DFT results

When Pd randomly substituted for W in W (#229) (N$_{defects}$/N$_{sites}$ = 3.0/100) is calculated with r²SCAN on PBEsol geometries, the N(E$_F$) is 0.46 states/(eV atom).
When a freestanding 0.55-nm-thick (001)-oriented thin film of ZrSi$_2$ (#63) (3-atomic-layer-thick film) is calculated with RPBE on rescaled r²SCAN geometries, the N(E$_F$) is 0.499 states/(eV atom).
We ran PBEsol on rescaled r²SCAN geometries on an isolated [10$\bar{1}$0] nanowire with a diameter of 0.56 nm, made of Al$_3$Ir (#194) (12 atoms per unit cell, composition Al$_9$Ir$_3$) (remark: partly reconstructed from the ideal cut) and found that its smeared DOS at E$_F$ (Fermi level inside the gap) is 0.310 states/(eV atom).
When an isolated [001] nanowire with a diameter of 0.84 nm, made of RhSi (#62) (26 atoms per unit cell, composition Rh$_{13}$Si$_{13}$) is calculated with RPBE on rescaled r²SCAN geometries (remark: partly reconstructed from the ideal cut), the N(E$_F$) is 0.842 states/(eV atom).
We ran PBEsol on rescaled r²SCAN geometries on an isolated [110] nanowire with a diameter of 0.81 nm, made of Mo$_3$Al (#223) (24 atoms per unit cell, composition Al$_6$Mo$_{18}$) (remark: functionals differ widely on its moments; its moments gain little, and may vanish with more k-points) and found that its N(E$_F$) is 0.966 states/(eV atom).
We ran r²SCAN on PBEsol geometries on the amorphous phase of Ru$_{48}$Si$_{12}$O$_{40}$ (quenched from the melt) (remark: its elements have begun to separate, so it may depend on the cell's size; not fully relaxed; a learned potential made the glass) and found that its DOS at the Fermi level is 0.52 states/(eV atom).
We ran RPBE on rescaled r²SCAN geometries on an isolated [2$\bar{1}$$\bar{1}$0] nanowire with a diameter of 0.87 nm, made of Pd$_2$Si (#189) (27 atoms per unit cell, composition Pd$_{18}$Si$_9$) (remark: partly reconstructed from the ideal cut) and found that its N(E$_F$) is 0.272 states/(eV atom).
We ran PBEsol on rescaled r²SCAN geometries on a freestanding 2.2-nm-thick (110)-oriented thin film of Os$_2$Al$_3$ (#139) (10-atomic-layer-thick film) and found that its N(E$_F$) is 0.555 states/(eV atom).
We ran PBEsol on rescaled r²SCAN geometries on an isolated [100] nanowire with a diameter of 0.59 nm, made of Nb$_3$Al (#223) (8 atoms per unit cell, composition Al$_2$Nb$_6$) (remark: functionals differ widely on its moments) and found that its N(E$_F$) is 1.40 states/(eV atom).
We ran LDA on PBEsol geometries on Ni randomly substituted for Al in Ni$_3$Al (#221) (defect concentration 12% on the Al sublattice, 2.9 per 100 sites overall, FM starting configuration) (remark: any ferromagnetism of this host is weak, and may not be real) and found that its N(E$_F$) is 1.2 states/(eV atom).
When randomly placed Rh atoms on Ta sites in Ta (Im-3m) (3.0 per 100 lattice sites) is calculated with r²SCAN on PBEsol geometries, the N(E$_F$) is 1.1 states/(eV atom).
We ran r²SCAN on PBEsol geometries on the amorphous phase of Ni$_{36}$Al$_{24}$O$_{40}$ (melt-quenched, collinear ferromagnetic initialisation) (remark: its elements have begun to separate, so it may depend on the cell's size; one sample has a void; this functional tends to overestimate metals' moments; a learned potential made the glass) and found that its DOS at the Fermi level is 0.33 states/(eV atom).
We ran PBEsol on rescaled r²SCAN geometries on a freestanding 3.92-nm-thick (0001)-oriented thin film of Ta$_2$N (#164) (24 atomic layers thick, Ta surface and N subsurface layers on each side, 1.26 Å apart before relaxation) and found that its N(E$_F$) is 0.371 states/(eV atom).
When a freestanding 0.71-nm-thick (111)-oriented thin film of Au (#225) (3 atomic layers thick, top surface covered by an ordered fluorine overlayer at 6.8 atoms nm⁻²) is calculated with PBEsol + non-self-consistent spin-orbit coupling on rescaled r²SCAN geometries, the density of states at the Fermi energy per conductor atom is 0.312 states/(eV atom).
When a freestanding 1.19-nm-thick (001)-oriented thin film of Mo$_2$N (#141) (18-atomic-layer-thick film) is calculated with PBEsol + non-self-consistent spin-orbit coupling on rescaled r²SCAN geometries, the N(E$_F$) is 0.628 states/(eV atom).
We ran PBEsol on randomly placed W atoms on Al sites in Al3Sc (Pm-3m) (5.8 per 100 lattice sites, or 8% of the Al sites) and found that its N(E$_F$) is 0.39 states/(eV atom).